- interstitial H near the interface of amorphous Al2O3 on amorphous SiO2, 3.0 Å into the amorphous Al2O3 from interface 1, bonded to 1 O at charge +1, bonded to 2 Al at charge -1: HISS (remark: one site in one model; shallow levels aren't counted; its depth differs with its charge) lowest-formation-energy charge state with the Fermi level at the valence band edge of amorphous Al2O3 1 e, equilibrium defect charge in the n-type limit, E_F = E_C of amorphous Al2O3 -1 e